Mn incorporated on the Nb sublattice in Ta$_{2}$NbSi$_{2}$ (space group P4/mbm) (sublattice concentration 1/6) was studied in r²SCAN, where its density of states within about 0.4 eV of the Fermi level equals 0.459 states/eV per atom, its spin polarisation near the Fermi level equals -2.29 %, its net spin moment of the cell equals 4.076 μB and its largest spin moment on one atom equals 3.584 μB.
Within r²SCAN+D3(BJ), a two-dimensional structure of Ti$_{2}$SiAsTe$_{2}$ (space group P-4m2) (1L nanosheet) is found to have an energy of formation of -0.67 eV/atom.
Ba3YFe2O9 (space group P-3m1) was studied in r²SCAN, where its density of states within about 0.4 eV of the Fermi level equals 0.154 states/eV per atom and its largest spin moment on one atom equals 2.980 μB.
Within TPSS, Mg2STe (space group I-42d) (remark: doubtful: it includes the strain energy of another functional's geometry) is found to have an energy of formation of -1.19 eV/atom.
The (100) surface of Sr4BiTe2Br (space group I4/mmm) (13.2 Å film) was studied in r²SCAN, where its ionization energy equals 3.78 eV.
Within optPBE-vdW, a (11-20)-oriented CsRb$_{3}$Au$_{4}$ surface (space group R-3m) (film 11.5 angstroms in thickness) is found to have a theoretical smallest direct gap of 1.214 eV.
A neutral Al monovacancy (site 3 of 3) in Ga$_{2}$Al$_{5}$P$_{7}$ (space group Imm2) (28 atoms per supercell) was studied in DD-r²SCANH (remark: doubtful: the moment doesn't fit the electron count, so bands are partly filled on this k-mesh), where its theoretical widest gap near the Fermi level equals 1.203 eV, its theoretical gap between filled and empty levels equals 0.000 eV, its net spin moment of the cell equals 1.5 μB and its largest spin moment on one atom equals 0.223 μB.
mitrofanovite Pt$_{3}$Te$_{4}$ (space group R-3m) was studied in PBEsol, where its density of states within about 0.4 eV of the Fermi level equals 0.333 states/eV per atom.
A (101) film of VCr4Al (about 8 Å thick, with Mn for the outermost Cr) was studied in PBEsol (remark: doubtful), where its work function equals 4.25 eV.
Nb2Te3 (space group C2/m) was studied in SCAN+rVV10, where its density of states within about 0.4 eV of the Fermi level equals 0.533 states/eV per atom.
Within HSEsol, tetragonal Rb2RuCl5Br (100) (space group I4mm) (thickness t = 3.5 Å) is found to have a largest spin moment on one atom of 1.548 μB.
Within PET-OMAD-S (machine-learned potential), Si incorporated on the Ga sublattice (next to 12 Ga) in HfGa$_{7}$ (space group Fm-3m) (sublattice concentration 1/28) is found to have a substitution energy of 0.58 eV.